## monoclinic Ba3Ge2Pb7 [C2/m]
r²SCAN results
average distance from Pb to its 12 nearest neighbors: 3.571 Å
average distance from Ge to its 12 nearest neighbors: 3.579 Å